| Compound | Case | Theory | Remark | Harmonic mean of the directional hole effective masses [m_0] |
|---|---|---|---|---|
| pyrochlore In2Ge2O7 | +1% biaxial strain in the (110) plane | DFT-r2SCAN | doubtful | 1.859 |
| As4Se4BrClI2 | nanosheet | DFT-PBEsol | - | 0.969 |